Crystal  Symmetry  Method  Volume [Å³/atom]
ordered AgGa0.5Al0.5Se2  I-4  r2SCAN+rVV10  24.4
Hf2Pt3Zn  P4mm  DFT (r2SCAN)  17.1